DFT results

When the aqueous conversion of [NiF4(H2O)2]²⁻ (distorted octahedral, triplet) to [NiF4]²⁻ (tetrahedral, triplet) (reaction balanced with liquid water) is calculated with ωB97M-V/SMD//B3LYP-D4 with no outer waters (remark: not checked against measurements; a species may have a lower form), the standard free energy change ΔG° at 25 °C is 7.8 kJ/mol.
When the aqueous conversion of [La(C6H4O2)(H2O)7]⁺ (capped square antiprismatic, singlet, ligand bound by 2 phenolic O) to [La(C6H4O2)(H2O)6]⁺ (dodecahedral, singlet, ligand bound by 2 phenolic O) (balanced by liquid water; ligand, in any protonation state: catecholate) is calculated with PBE0-D3(BJ)/SMD//B3LYP-D4 with no outer waters (remark: not checked against measurements), the standard free energy change ΔG° at 25 °C is -0.4 kJ/mol.
When the aqueous conversion of [BiF4(H2O)]⁻ (distorted square pyramidal, singlet) to [BiF4]⁻ (seesaw, singlet) (balanced by liquid water) is calculated with PBE0-D3(BJ)/SMD//B3LYP-D4 with no outer waters (remark: not checked against measurements), the standard free energy change ΔG° at 25 °C is -7.0 kJ/mol.
We ran r2SCAN-D4/SMD//B3LYP-D4 with no outer waters on the aqueous conversion of [NbOF(OH)3(H2O)]⁻ (distorted octahedral, singlet) to [NbOF(OH)3]⁻ (trigonal bipyramidal, singlet) (reaction balanced with liquid water) (remark: not checked against measurements) and found that its standard free energy change ΔG° at 25 °C is 2.5 kJ/mol.
We ran PBE0-D3(BJ)/SMD//B3LYP-D4 with no outer waters on the aqueous conversion of [TiO(C7H3NO4)(H2O)3] (pentagonal bipyramidal, singlet, ligand bound by 2 carboxyl O and 1 ring N) to [Ti(C7H3NO4)(OH)2(H2O)] (octahedral, singlet, ligand bound by 2 carboxyl O and 1 ring N) (balanced by liquid water; ligand, in any protonation state: dipicolinate) (remark: not checked against measurements) and found that its standard free energy change ΔG° at 25 °C is -12.9 kJ/mol.
When the aqueous conversion of [Sr(C6H4O2)(H2O)6] (distorted dodecahedral, singlet, ligand bound by 2 phenolic O) to [Sr(C6H5O2)(OH)(H2O)6] (capped square antiprismatic, singlet, ligand bound by 1 phenolic O and 1 phenolic OH, protonated at coordinated phenolic O) (balanced by liquid water; ligand, in any protonation state: catecholate) is calculated with ωB97M-V/SMD//B3LYP-D4 with no outer waters (remark: not checked against measurements), the standard free energy change ΔG° at 25 °C is 28.8 kJ/mol.
When the aqueous conversion of [MoO2(H2PO4)2(OH)(H2O)]⁻ (distorted octahedral, singlet, ligand bound by 2 phosphoryl O, protonated at phosphoryl O ×4) to [MoO2(HPO4)(H3PO4)(OH)]⁻ (octahedral, singlet, ligand bound by 3 phosphoryl O, protonated at phosphoryl O ×4) (balanced by liquid water; ligand, in any protonation state: phosphate) is calculated with PBE0-D3(BJ)/SMD//B3LYP-D4 with no outer waters (remark: not checked against measurements), the standard free energy change ΔG° at 25 °C is -0.9 kJ/mol.
When the aqueous conversion of [Cd(H2O)7]²⁺ (capped trigonal prismatic, singlet) to [Cd(H2O)6]²⁺ (octahedral, singlet) (reaction balanced with liquid water) is calculated with LC-ωPBE-D3(BJ)/SMD//B3LYP-D4 with no outer waters (remark: not checked against measurements), the standard free energy change ΔG° at 25 °C is -11.4 kJ/mol.
When the aqueous conversion of [FeF2(H2O)4]⁺ (octahedral, sextet) to [FeF2(H2O)3]⁺ (trigonal bipyramidal, sextet) (balanced by liquid water) is calculated with PBE0-D3(BJ)/SMD//B3LYP-D4 with no outer waters (remark: not checked against measurements), the standard free energy change ΔG° at 25 °C is 23.0 kJ/mol.
We ran PBE0-D3(BJ)/SMD//B3LYP-D4 with no outer waters on the aqueous conversion of [MoO3Cl2(H2O)]²⁻ (distorted octahedral, singlet) to [MoO2Cl2(OH)2]²⁻ (octahedral, singlet) (reaction balanced with liquid water) (remark: not checked against measurements) and found that its standard free energy change ΔG° at 25 °C is -1.0 kJ/mol.
We ran LC-ωPBE-D3(BJ)/SMD//B3LYP-D4 with no outer waters on the aqueous conversion of [MoF(OH)4(H2O)]⁻ (distorted octahedral, triplet) to [MoF(OH)4]⁻ (trigonal bipyramidal, triplet) (reaction balanced with liquid water) (remark: not checked against measurements) and found that its standard free energy change ΔG° at 25 °C is -15.1 kJ/mol.
We ran LC-ωPBE-D3(BJ)/SMD//B3LYP-D4 with no outer waters on the aqueous conversion of [Pb(C3H4N2)(H2O)3]²⁺ (distorted seesaw, singlet, ligand bound by 1 ring N, protonated at ring N) to [Pb(C3H4N2)(H2O)2]²⁺ (trigonal pyramidal, singlet, ligand bound by 1 ring N, protonated at ring N) (balanced by liquid water; ligand, in any protonation state: imidazole) (remark: not checked against measurements) and found that its standard free energy change ΔG° at 25 °C is 1.3 kJ/mol.
When the aqueous conversion of [NbO(C6H5O2)(OH)2(H2O)] (octahedral, singlet, ligand bound by 1 phenolic O and 1 phenolic OH, protonated at coordinated phenolic O) to [NbO(C6H5O2)(OH)2(H2O)2] (octahedral, singlet, ligand bound by 1 phenolic O, protonated at phenolic O) (balanced by liquid water; ligand, in any protonation state: catecholate) is calculated with ωB97M-V/SMD//B3LYP-D4 with 12 explicit outer waters and a learned potential's vibrations (remark: not checked against measurements; unsure by about 10 kJ/mol), the standard free energy change ΔG° at 25 °C is 21.0 kJ/mol.
We ran ωB97M-V/SMD//B3LYP-D4 with no outer waters on the aqueous conversion of [MnF(OH)(H2O)4] (octahedral, sextet) to [MnF(OH)(H2O)2] (tetrahedral, sextet) (reaction balanced with liquid water) (remark: not checked against measurements) and found that its standard free energy change ΔG° at 25 °C is 0.1 kJ/mol.
We ran LC-ωPBE-D3(BJ)/SMD//B3LYP-D4 with no outer waters on the aqueous conversion of [Cu(C7H6N2)(OH)(H2O)4]⁺ (octahedral, doublet, ligand bound by 1 ring N, protonated at ring N) to [Cu(C7H6N2)(OH)(H2O)3]⁺ (square pyramidal, doublet, ligand bound by 1 ring N, protonated at ring N) (balanced by liquid water; ligand, in any protonation state: benzimidazole) (remark: not checked against measurements) and found that its standard free energy change ΔG° at 25 °C is -9.7 kJ/mol.
When the aqueous conversion of C4H4O4 (singlet, protonated at carboxyl O ×2) to C4H4O4 (singlet, closed by a hydrogen bond from an acidic OH to another of its oxygens, protonated at carboxyl O ×2) (ligand, in any protonation state: maleate) is calculated with ωB97M-V/SMD//B3LYP-D4 with no outer waters (remark: not checked against measurements), the standard free energy change ΔG° at 25 °C is 3.7 kJ/mol.
When the aqueous conversion of [Cu(C3H4N2)(H2O)2]⁺ (distorted T-shaped, singlet, ligand bound by 1 ring N, protonated at ring N) to [Cu(C3H4N2)(H2O)]⁺ (linear, singlet, ligand bound by 1 ring N, protonated at ring N) (balanced by liquid water; ligand, in any protonation state: imidazole) is calculated with ωB97M-V/SMD//B3LYP-D4 with no outer waters (remark: not checked against measurements), the standard free energy change ΔG° at 25 °C is -4.0 kJ/mol.
We ran ωB97M-V/SMD//B3LYP-D4 with no outer waters on the aqueous conversion of [NbOCl(OH)3(H2O)]⁻ (distorted octahedral, singlet) to [NbOCl(OH)3]⁻ (square pyramidal, singlet) (balanced by liquid water) (remark: not checked against measurements) and found that its standard free energy change ΔG° at 25 °C is 0.4 kJ/mol.
When the aqueous conversion of [MoO3(C2H3O2)]⁻ (tetrahedral, singlet, ligand bound by 1 carboxyl O) to [MoO3(C2H3O2)(H2O)]⁻ (octahedral, singlet, ligand bound by 2 carboxyl O) (balanced by liquid water; ligand, in any protonation state: acetate) is calculated with LC-ωPBE-D3(BJ)/SMD//B3LYP-D4 with no outer waters (remark: not checked against measurements), the standard free energy change ΔG° at 25 °C is 13.1 kJ/mol.
When the aqueous conversion of [Ti(C2H4NO2)(OH)3(H2O)] (distorted octahedral, singlet, ligand bound by 1 O on N and 1 carbonyl O, protonated at amide N) to [Ti(C2H4NO2)(OH)3] (trigonal bipyramidal, singlet, ligand bound by 1 O on N and 1 carbonyl O, protonated at amide N) (balanced by liquid water; ligand, in any protonation state: acetohydroxamate) is calculated with ωB97M-V/SMD//B3LYP-D4 with no outer waters (remark: not checked against measurements), the standard free energy change ΔG° at 25 °C is -1.9 kJ/mol.
When the aqueous conversion of [Hg(SO4)(H2O)5] (octahedral, singlet, ligand bound by 1 sulfuryl O) to [Hg(SO4)(H2O)3] (seesaw, singlet, ligand bound by 1 sulfuryl O) (balanced by liquid water; ligand, in any protonation state: sulfate) is calculated with LC-ωPBE-D3(BJ)/SMD//B3LYP-D4 with no outer waters (remark: not checked against measurements), the standard free energy change ΔG° at 25 °C is -0.5 kJ/mol.
When the aqueous conversion of [Cu(C6H4O2)(H2O)2] (distorted tetrahedral, doublet, ligand bound by 2 phenolic O) to [Cu(C6H5O2)(OH)(H2O)] (square planar, doublet, ligand bound by 1 phenolic O and 1 phenolic OH, protonated at coordinated phenolic O) (balanced by liquid water; ligand, in any protonation state: catecholate) is calculated with r2SCAN-D4/SMD//B3LYP-D4 with no outer waters (remark: not checked against measurements; a ligand is largely a radical, so the oxidation state is only formal), the standard free energy change ΔG° at 25 °C is 18.4 kJ/mol.
We ran LC-ωPBE-D3(BJ)/SMD//B3LYP-D4 with no outer waters on the aqueous conversion of [Sn(OH)(H2O)5]³⁺ (octahedral, singlet) to [Sn(OH)(H2O)6]³⁺ (pentagonal bipyramidal, singlet) (reaction balanced with liquid water) (remark: not checked against measurements) and found that its standard free energy change ΔG° at 25 °C is 14.2 kJ/mol.
We ran ωB97M-V/SMD//B3LYP-D4 with no outer waters on the aqueous conversion of [In(C3H6NO2)(H2O)4]²⁺ (octahedral, singlet, ligand bound by 1 amine N and 1 carboxyl O) to [In(C3H7NO2)(OH)(H2O)5]²⁺ (pentagonal bipyramidal, singlet, ligand bound by 1 carboxyl O, protonated at amine N) (balanced by liquid water; ligand, in any protonation state: L-alaninate) (remark: not checked against measurements) and found that its standard free energy change ΔG° at 25 °C is 26.7 kJ/mol.